First-principles data

When BaPbC$_4$N$_4$S$_4$ [C2] is calculated with HSE06, the volume is 21.2 Å³ per atom.
When Sc$_2$NaCuO$_4$ [R$\bar{3}$m] (1/1 superlattice) is calculated with r²SCAN, the volume is 13.5 Å³ per atom.
We ran PBEsol on Sr2CaRuSe6 [I4/m] and found that its volume is 25.2 Å³ per atom.
We ran HSE06 on ordered Mg$_{0.25}$Zn$_{0.75}$S$_{0.25}$Te$_{0.75}$ [Amm2] and found that its volume is 27.7 Å³ per atom.